- VCo2Al3 [P4/mmm]: DFT (r2SCAN) largest spin moment within a sphere 1.69 μB
- triclinic RbOsH2Br8 [P-1]: r²SCAN+rVV10 largest spin moment within a sphere 1.62 μB
- Pb2NiPuO8 [Cmmm]: r²SCAN+U largest spin moment within a sphere 2.11 μB
- CaCr(CO3)2 [P-1]: r²SCAN+U largest spin moment within a sphere 3.16 μB
- monoclinic CuPdCl6 [C2/m]: r²SCAN+U+rVV10 largest spin moment within a sphere 0.57 μB
- Ti12ZnAl3 [P4/mmm]: DFT (r2SCAN) largest spin moment within a sphere 0.56 μB, best other order less best altermagnet -6.7 meV per magnetic atom
- monoclinic Sr2HfNbO6 [C2/m]: DFT (r2SCAN) largest spin moment within a sphere 0.26 μB
- orthorhombic CaFe4O6 [Cmcm]: r²SCAN+U largest spin moment within a sphere 3.87 μB, best other order less best altermagnet -33 meV per magnetic atom
- monoclinic Ba2AsN2 [C2/m]: r²SCAN+rVV10 largest spin moment within a sphere 0.13 μB
- monoclinic Cu3(PO4)2·H2O [C2/c]: r²SCAN+U largest spin moment within a sphere 0.76 μB, best other order less best altermagnet -0.9 meV per magnetic atom
- trigonal AgRhNpO6 [P-31c]: DFT (r2SCAN) largest spin moment within a sphere 1.02 μB
- monoclinic CsMn3O6 [C2]: r²SCAN+U largest spin moment within a sphere 3.36 μB
- orthorhombic Fe4CoIr5 [Pmmm]: DFT (r2SCAN) largest spin moment within a sphere 3.26 μB
- monoclinic Rb2BiNpS4 [P2/m]: r²SCAN+rVV10 largest spin moment within a sphere 3.67 μB
- trigonal TlRuTeO6 [P312]: DFT (r2SCAN) largest spin moment within a sphere 1.50 μB
- Eu2In [Pnma]: DFT (r2SCAN) largest spin moment within a sphere 7.02 μB, best other order less best altermagnet -24 meV per magnetic atom